First-principles data

Within WC, a Fe substitutional on Ga (FeGa) in niobium gallium carbide MAX phase (P63/mmc) (dopant: Fe, 12.5%) (remark: doubtful) is found to have a net spin magnetization integrated over the cell of 2.491 Bohr magnetons.
Ta3ReS6Se2 (Cm) was studied in HISS, where its electronic DOS in a window of about ±0.4 eV centered on the Fermi energy equals 0.273 states/eV per atom.
The (100) surface of intermetallic Ga8Al3 (C2/m) (12.8 Å thick film) was studied in HSE06 (remark: doubtful: it includes the strain energy of another functional's geometry), where its surface energy per unit area equals 0.6 J/m^2.
HfTiSi (hafnium titanium silicide) (Pnma) was studied in LDA, where its electronic DOS in a window of about ±0.4 eV centered on the Fermi energy equals 0.963 states/eV per atom.
Neutral antisite Zr on the vanadium sublattice (Zr_{V}) in intermetallic HfZrV4 (F-43m) (24-atom supercell, referenced to the pure elements) was studied in PET-OMat-S (machine-learned potential), where its E_form equals 0.7 eV.
A neutral Ti vacancy (VTi) (site 2 of 2) in NbTi3O8 (niobium titanium oxide) (C2/m) (36-atom supercell, referenced to the pure elements) was studied in r2SCAN+rVV10, where its E_form equals 7.7 eV.
A neutral H interstitial in Ba2MgBiO6 (Fm-3m) (30-atom cell) was studied in PBEsol, where its electronic DOS in a window of about ±0.4 eV centered on the Fermi energy equals 0.625 states/eV per atom.
Within HSE06, a Se substitutional on Te (SeTe) in Sc4CuTe (scandium copper telluride) (P21/m) (1 out of 4) is found to have a ΔE_sub of -0.5 eV.
MgCdCuZn3O6 (P3) was studied in MVS, where its electronic DOS in a window of about ±0.4 eV centered on the Fermi energy equals 0.348 states/eV per atom, its near-EF spin polarization equals -92.38 % and its maximum spin magnetic moment on a single atom equals 0.612 Bohr magnetons.
The (10-10) surface of β1-potassium hexafluorouranate(IV) (22.7 Å thick film) was studied in HISS, where its calculated band gap equals 5.2 eV.
The (101) surface of Cu2PSe4 (I-42m) (14.5 Å thick film) was studied in PBEsol, where its electronic DOS in a window of about ±0.2 eV centered on the Fermi energy equals 0.754 states/eV per atom.
Within MS-PBEl, a neutral N vacancy (VN) (next to 3 Hf and 3 Nb) in Hf3ZrNb2N6 (hafnium zirconium niobium nitride) (P-6m2) (48-atom supercell, referenced to the pure elements) (remark: doubtful: it includes the strain energy of another functional's geometry) is found to have an E_form of 2.7 eV.
Within vdW-DF2, Sc2FeRu3C2P2 (Cm) (remark: doubtful: it includes the strain energy of another functional's geometry) is found to have an alloy formation enthalpy from the Cmcm parent compounds ScFe2CP and ScRu2CP of 11.82 meV/atom.
Within optB88-vdW, a neutral Th vacancy (VTh) (6-fold site) in trithorium tetranitride (Th3N4) (R-3m) (simulation box of 28 atoms) (remark: doubtful) is found to have a net spin magnetization integrated over the cell of 0.307 Bohr magnetons and a maximum spin magnetic moment on a single atom of 0.023 Bohr magnetons.
Within r2SCAN, GaAl4PAs4 (Cm) is found to have a lattice constant a of 6.898 Å, a b-axis lattice constant of 19.92 Å and a c of 3.983 Å.
Within HSE12, a (111) film of Cr2Pt6B (about 14 Å thick (on the ordered crystal's own axes), with Mo for the outermost Cr) is found to have an electronic DOS in a window of about ±0.2 eV centered on the Fermi energy of 0.178 states/eV per atom, a near-EF spin polarization of 57.24 % and a maximum spin magnetic moment on a single atom of 3.653 Bohr magnetons.